Calculated properties

We ran HSE06@PBE on Mg2CdHgTe4 (Cm) (biaxial ε∥ = +1%, (010) plane) and found that its calculated smallest direct gap is 1.524 eV.
When FeOCl-type zirconium nitride bromide is calculated with PBE+D2, the calculated smallest direct gap is 1.811 eV.
We ran HSE06@PBE on Ga2InP3 (P3m1) (-1.5% biaxial strain in the (0001) plane) and found that its calculated smallest direct gap is 1.843 eV.
We ran PBE0@PBE on Al4P2AsSb (Pmm2) (+1% uniaxial strain along [100]) and found that its calculated smallest direct gap is 2.061 eV.
When KLi2CuO2 (I4mm) is calculated with DFT (PBEsol), the calculated smallest direct gap is 3.051 eV.
When Mg2Zn2STe3 (Pm) (biaxial ε∥ = -0.8%, (001) plane) is calculated with PBE+D3(BJ), the calculated smallest direct gap is 0.550 eV.
When YInN2 (P4/nmm) is calculated with HSE06@PBE, the calculated smallest direct gap is 1.867 eV.
When In3GaSe3S (P3m1) (+2% (0001) biaxial strain, out-of-plane dimension fixed) is calculated with hybrid DFT (HSE06), the calculated smallest direct gap is 0.848 eV.